Computed values

| Formula | Space group | System | expt. | Functional | Remark | Result |
|---|---|---|---|---|---|---|
| V3Rh2 | C2/c | - | - | DFT-PBEsol | - | electronic density of states near the Fermi level (within about 0.4 eV) 1.214 states/eV per atom; maximum zone-centre phonon frequency ω_max of the modelled cell 306.2 cm-1 |
| Pb4HgTe5 | I4/mmm | +2% biaxial strain in the (001) plane | - | GFN1-xTB (tight binding) | - | strain energy 18.96 meV per atom; average in-plane stress (tensile positive) 4.916 GPa |
| trigonal ZnS (zinc sulfide) | P3m1 | - | ZnS (wurtzite, P63mc): hole mass = 0.6 m_e | DFT (r2SCAN) | - | harmonic average of the effective mass of holes over crystal directions 0.426 m_e |
| Cu2FeAlO4 | P-3m1 | - | - | hybrid DFT (HSE06) | doubtful: the run may have ended in a false, metastable or unconverged electronic or spin state | maximum atom-resolved spin moment 1.046 Bohr magnetons |
| NiSbO2 | C2221 | spins alternating (001) planes | - | DFT-PBEsol | - | electronic density of states near the Fermi level (within about 0.4 eV) 0.358 states/eV per atom; maximum atom-resolved spin moment 0.815 Bohr magnetons; relative energy E_rel (FM-initialized state taken as zero) 33.52 meV per Ni atom |
| orthorhombic HfCuGa2 | Cmcm | - | - | HSE12 | - | volume per atom 15.9 Å^3/atom |
| Ga2TaSbO8 | Cmmm | - | - | DFT-PBEsol | - | B_0 205 GPa |
| tetragonal Co2Ni3 | I4/mmm | - | - | DFT-PBEsol | doubtful | mean nearest-neighbour (NN) spacing 2.431 angstrom; length of lattice vector c 17.54 angstrom |
| orthorhombic MnFeCo2As2 | Pmc2_1 | - | - | DFT-PBEsol | - | theoretical density 8.660 g/cm^3; mean nearest-neighbour (NN) spacing 2.299 angstrom; lattice constant a 3.562 angstrom; unit-cell parameter b 6.809 angstrom; length of lattice vector c 5.985 angstrom; average distance from the As site to its 9 nearest neighbors 2.414 angstrom |
| monoclinic Sr3Ga2As4 | C2/m | - | - | PET-OMAD-S (machine-learned potential) | - | volume per atom 25.6 Å^3/atom |
| tetragonal BaZrN2 | P4/nmm | ε_[001] = +1.5%, uniaxial | - | hybrid DFT (HSE06) | - | volume per atom 18.2 Å^3/atom |
| tetragonal Hg2Y3 | P4/mmm | at 6 GPa | - | DFT-PBEsol | - | volume per atom 23.9 Å^3/atom |